Calculated properties

With r2SCAN+rVV10, we obtain for Hg4InAsSe4 (space group R3m) a cell volume per atom of 28.8 Å³ per atom.

With the learned potential PET-OMATPES, at its own relaxed structure and not DFT's, we obtain for Mn2 O6 Si1 Sn1 (space group Pnma) a volume after relaxation with a machine learning potential of 11.91 Å³ per atom, a ML-potential energy of formation for structures optimised with the same potential of -2.182 eV/atom and a ML-potential decomposition energy (negative if stable, all structures relaxed with the same potential) of 81 meV atom⁻¹.

With PET-OMat, harmonic, on a structure that the potential relaxed and DFT didn't, we obtain for O5 Ru1 Zn3 (space group Pmm2) a wavenumber of the lowest-lying q = 0 optical phonon computed with an ML potential (negative for an unstable mode) of 22 cm^-1, a highest Γ-point phonon frequency without LO-TO splitting (machine-learning potential) of 673 cm^-1, a lowest phonon frequency at cell-doubling wavevectors from a machine-learning potential (negative if imaginary) of 10 cm^-1, a MLIP minimum phonon frequency ω<sub>min</sub> (negative if imaginary, otherwise 0) of 0 cm^-1, a MLIP maximum phonon frequency of 673 cm^-1 and an average phonon frequency from a machine-learning interatomic potential of 331 cm^-1.

Calculations on C5 Hf1 Mo4 (space group R-3m) with r2SCAN yield a density of 9.71 g/cm³, a ΔE vs. competing phases of 42 meV atom⁻¹, a cohesion energy of 7.00 eV/atom and a D(E<sub>F</sub>) of 0.20 per eV per atom.

Calculations on Hf3 S8 Sr2 (space group C2/m) with HSE06 yield a computed smallest direct gap of 2.69 eV.

Calculations on Ag1 Al1 V2 (space group P4/mmm) with r2SCAN yield an E<sub>form</sub> of -0.15 eV/atom.

Calculations on Mo1 Ti3 (space group Fm-3m) (u: 4.5, double counting: fixed, bands: r2scan, kelvin: 600) with r2SCAN+DMFT at 600 K with U = 4.5 eV and a fixed double counting yield a percentage of magnetic-ion-derived states at the poorer edge of the DMFT gap E<sub>g</sub>, reported as 0 if E<sub>g</sub> is zero or set by a wide band of 0.00 %.

With r2SCAN, we obtain for Nb2 Si1 Sn2 Zr3 (space group I4/m) a modulus of rigidity (G) of 67 GPa and an E of 172 GPa.